Calculated properties

gaseous GaCl3(NH3), name: amminetrichlorogallium | ωB97X-D3(BJ) | zero-point energy 1.175 eV | lowest harmonic wavenumber 34 cm-1 | highest harmonic wavenumber 3604 cm-1
amorphous InGaZnO4 (cooled at 270 K/ps), O atom (bonded to 2 Ga and 2 Zn; 3.85 Å from the defect) at interstitial H (charge +1; as a hydroxyl; nearest metals Ga at 2.3 Å, Zn at 2.5 Å, Zn at 2.6 Å, Ga at 2.6 Å and Zn at 2.8 Å) | HSE06 on r2SCAN geometries (remark: such values missed their lab check; a learned potential made the glass; includes a lasting rearrangement of the glass) | quadrupole coupling C_Q of ¹⁷O -2.09 MHz
CH3C(O)CHC(O)CH2O* + O* → CH3C(O)CHC(O)CHO* + OH* step on the (111) surface of Cu | RPBE//rev-vdW-DF2 | activation barrier from the separately adsorbed reactants 0.68 eV
tellurium-doped GaAs (F-43m) with a dopant concentration of 6.9×10²⁰ atoms/cm³ (3.12% of the arsenic replaced), periodically doped with neutral impurities, r2SCAN cell parameters from before doping, excluding SOC | LAK on r2SCAN geometries (remark: not checked against measurements) | band velocity relative to the undoped band's (corrected for the array's band folding, at the Fermi surface) 1 | spectral weight kept by the unfolded band (at the Fermi surface) 98 % | share of the band on Te (at the Fermi surface) 2.0 % | share of the band on the replaced atom before doping (at the Fermi surface) 1.2 %
gas-phase reaction TaMe3 → TaMe2 + Me | a collision-limit estimate on PBE0-D3(BJ) (remark: not checked against measurements; a ground state's spin is unsure) | log10 of an upper bound on the high-pressure rate constant in s⁻¹ (200 °C) -16.9 | log10 of an upper bound on the high-pressure rate constant in s⁻¹ (300 °C) -10.9 | log10 of an upper bound on the high-pressure rate constant in s⁻¹ (400 °C) -6.7
reaction SiF* + H* → HF* + Si* on Ni/Si-terminated NiSi(010) (axes b < a < c) | r2SCAN+rVV10//rev-vdW-DF2 (remark: the same calculation in rev-vdW-DF2 missed its lab check) | activation barrier from the separately adsorbed reactants 2.54 eV
TaN in P-6m2, C migration by the interstitial mechanism, at rest C takes a site of N and pushes that atom out, at the highest saddle for diffusion within the (001) plane, C next to 3 N and 6 Ta | DFT-r2SCAN | vibrational energy ħω of C in the fixed host (lower of two modes across the path) 64 meV | vibrational energy ħω of C in the fixed host (higher of two modes across the path) 94 meV
amorphous 1:3:6 indium-gallium-zinc oxide, O atom (neighbours Zn at 1.90 Å (which has 2 O), Zn at 2.08 Å (4 O), Zn at 2.12 Å (4 O), Zn at 2.18 Å (4 O), Zn at 2.23 Å (5 O); 3.05 Å from the defect) at an O vacancy (charge +1; the missing O was bonded to 1 Ga and 3 Zn; nearest metals Zn at 1.7 Å, Zn at 2.0 Å, Zn at 2.6 Å, Ga at 2.7 Å and Ga at 3.4 Å) | HSE06 on r2SCAN geometries (remark: not checked against measurements; a learned potential made the glass; this form is never the stable one in HSE06) | isotropic ¹⁷O hyperfine coupling -47.5 MHz | principal ¹⁷O hyperfine value (smallest in size) -36.3 MHz | principal ¹⁷O hyperfine value (middle in size) -37.4 MHz | principal ¹⁷O hyperfine value (largest in size) -68.7 MHz